* MgZn3O4 [Pmm2, orthorhombic], +1.6% strain applied along the [100] axis: LDA (VWN) mean electron mass 0.19 m_e
* BaSrFeBiO6 [F-43m, cubic]: r2SCAN (remark: not the ground state) net moment 0.3 μB/atom
* HgBe3S2Se2 [Pmm2, orthorhombic]: r2SCAN energy of formation -0.8 eV/atom
* NaMgHBr2 [Pmmm, orthorhombic]: MACE-MPA-0 (machine-learned potential) volume 21 Å³/atom
* HfTi3O8 [C2/m, monoclinic], under +1.2% shear between [001] and [010]: r2SCAN (remark: doubtful) mean electron mass 1.00 m_e
* In4SSe5, atomically thin sheet: HSE06@PBE calculated band gap 1.0 eV
* indium(III) telluride, atomically thin sheet, +2% equibiaxial in-plane strain: PBEsol calculated band gap 0.0 eV
* Ge8SSe7 [Cm, monoclinic]: LDA mean electron mass 0.23 m_e
* GeSiO4 [P21], -1.5% biaxial strain in the (001) plane: rigid-ion Morse (force field) (remark: without LO-TO splitting) top optical phonon 1099 cm-1
* Ga3AlO6 [R3], +2.4% uniaxial strain along [1-100]: PBEsol mean transverse strain -0.692 %
* Mg5S4Se [R3m]: r2SCAN hole mass (harmonic mean over directions) 0.752 m_e
* RuWTi2O8 [Cm, monoclinic]: PBE (remark: doubtful: the gap is so narrow that the bands may be crossed or inverted) calculated smallest direct gap 0.484 eV